Computed values

* Mn5FeCo2As2 [P42/mmc]: DFT (r2SCAN) largest atomic magnetic moment 3.82 μB, magnetization 0.00 T, magnitude of the spin polarisation P at the Fermi energy 0.0 %, E(lowest non-FM order) − E(FM) -89 meV per magnetic atom
* B1 MgSe: DFT (r2SCAN) calculated energy gap 2.48 eV [experimental value: MgSe (zincblende, F-43m): band gap 4.0 eV]
* Ba9Cs2Se9 [I4/mmm]: DFT (r2SCAN) magnetic moment per atom 0.04 μ_B/atom
* GaKO2 [P212121]: DFT (PBEsol) formation energy from the elements -1.89 eV per atom
* Mg3Pd5Sc6Si4 [P-62m]: the learned potential PET-MAD, at its own relaxed structure and not DFT's MLIP-optimized volume 17.89 Å3/atom, formation energy from geometry optimization with a machine learning interatomic potential alone -0.774 eV per atom, ML-potential energy above competing phases at the potential's own optimised structure 93 meV/atom
* N2TaTl [R-3m]: HSE06+D3 magnetic moment per atom 0.00 μ_B/atom
* BeNa2P [P4/nmm]: DFT (r2SCAN) mass density 1.74 g/cm^3, cohesive energy (E_coh) 2.70 eV per atom, DOS(EF) 0.177 per eV per atom
* Ni5SnSiP3 [Cmc21]: DFT (r2SCAN) formation energy from the elements -0.41 eV per atom
* F6K2NaPd [I4/mmm], bands: r2scan: DFT (r2SCAN) W (frontier d-orbital bandwidth) 1.08 eV, largest hopping integral in the frontier d bands 0.039 eV, spread in frontier d-orbital energies εd 0.71 eV
* AuCsSe [I4/mmm]: hybrid DFT (HSE06) magnetic moment per atom 0.00 μ_B/atom
* Cl3OTa [P42/mnm]: r2SCAN+rVV10 K0 27 GPa
* CsMn3Br6 [I4/mmm]: r2SCAN+U+rVV10 largest atomic magnetic moment 4.42 μB, magnetization 0.00 T, E(lowest non-FM order) − E(FM) -64 meV per magnetic atom
* RbS4Tl3 [P4/mcc]: hybrid DFT (HSE06) calculated min. direct gap 2.35 eV
* BaBiCuS3 [Cmcm]: r2SCAN+rVV10 formation energy from the elements -1.12 eV per atom
* θ-Al2Cu: DFT (PBE) formation energy from the elements -0.16 eV per atom [experimental value: formation enthalpy -9.75 kcal/mol (298 K)]
* Cs2LaLiSb2 [Ibam]: DFT (r2SCAN) calculated min. direct gap 1.25 eV